HSE06 on r2SCAN geometries run on SiC (F-43m), interstitial C at the C core of the Lomer edge dislocation, Burgers vector 1/2⟨110⟩, line along ⟨110⟩, glide plane (001), core structure: 5/7 ring, one defect per 12.3 Å of line (remark: the same calculation in r2SCAN missed its lab check in Si; may be much too strong, as the cell's other dislocations add to the shear; the crystal between the cell's cores is strongly sheared) finished: defect–dislocation binding energy at EF = EV + 0.34 eV, positive for attraction = 2.78 eV, defect–dislocation binding energy at EF = EV + 2.18 eV, positive for attraction = 3.35 eV